Calculated properties

RbH₅P₂O₈ [C2/c] was studied in HSE06, where its calculated Eg equals 7.62 eV.
Within r2SCAN+rVV10, Co₃AuSb₁₂ [R3̄] is found to have a mean atomic volume of 24.3 Å³ per atom.
Within r2SCAN+rVV10, MnSb₃ [Im3̄] is found to have a DOS(EF) (with SOC) of 0.43 per eV per atom.
Within r2SCAN, Zr₃Ni₂PdAl₃ [P6̄2m] is found to have a ⟨ε2^inter⟩ (800–2500 nm) of 30.
Within r2SCAN, La₂Pt₃ZnSi₄ [P4̄m2] is found to have a mean atomic volume of 18.3 Å³ per atom.
Within HSE06, KCaF₃ fluoroperovskite [Pm3̄m] is found to have a calculated Eg of 8.37 eV. As measured, KCaF3 (Pnma) has a band gap of 10.86 eV.
RbCrP₂Se₅S₂ [C2] was studied in r2SCAN+rVV10, where its electron DOS effective mass equals 8.3 m_e, its effective density of states for electrons at T = 300 K equals 6e+20 cm⁻³, its energy difference from the first conduction band to the next with the same spin equals 0.01 eV, its mh equals 7.4 m_e, its density of states effective mass of holes equals 8.8 m_e and its effective DOS Nv (T = 300 K) equals 6.5e+20 cm⁻³.
Within r2SCAN+U+rVV10, Np₂VCl₈ [C2/m] is found to have an electron effective mass m* of 41.00 m_e.